{"formula": "triclinic K2Fe(SO4)2·2H2O", "sg": "P-1, triclinic", "xc": "r2SCAN+U", "maximum sphere-projected spin moment [Bohr magnetons]": 3.50}
{"formula": "tetragonal BaRhAl4Si2", "sg": "P4/mmm, tetragonal", "xc": "r2SCAN", "bulk modulus B [GPa]": 91}